{"compound": "CaCdCu4O6", "space_group": "Pmm2", "system": "+1% biaxial strain in the (001) plane", "method": "PET-MAD-S 1.6 (machine-learned potential)", "volume [Å3/atom]": 12.0}
{"compound": "BaCaPd2Si2", "space_group": "P4mm", "method": "OFR2", "volume [Å3/atom]": 22.9}
{"compound": "Sr2Cu2ZrSe5", "space_group": "C2/m", "system": "-1.5% uniaxial strain along [010]", "method": "r²SCAN", "volume [Å3/atom]": 23.3}
{"compound": "Pd3AuZn", "space_group": "C2/c", "method": "PBEsol", "volume [Å3/atom]": 14.8}
{"compound": "TaNb3Co4P4", "space_group": "Pm", "method": "r²SCAN", "volume [Å3/atom]": 12.6}
{"compound": "ScTaC2", "space_group": "Pmmn", "system": "-3% uniaxial strain along [100]", "method": "r²SCAN", "volume [Å3/atom]": 11.5}
{"compound": "VNi2Al", "space_group": "P4/mmm", "system": "-2% biaxial strain in the (001) plane", "method": "PBEsol", "volume [Å3/atom]": 11.5}
{"compound": "CaRuC", "space_group": "P4/nmm", "system": "at 3 GPa", "method": "PET-OMat-S (machine-learned potential)", "volume [Å3/atom]": 17.9}
{"compound": "Ni3HgAl2", "space_group": "P4/mmm", "method": "r²SCAN", "volume [Å3/atom]": 12.9}
{"compound": "BaSrY2O5", "space_group": "P-1", "system": "+0.75% biaxial strain in the (001) plane", "method": "PBEsol", "volume [Å3/atom]": 16.5}
{"compound": "Pt3Co4Ge4", "space_group": "P3m1", "method": "PET-OMat-S (machine-learned potential)", "volume [Å3/atom]": 14.2}
{"compound": "Ga2Al4As3Sb3", "space_group": "P3m1", "method": "PET-OMAD-S+D3(BJ) (machine-learned potential)", "volume [Å3/atom]": 25.1}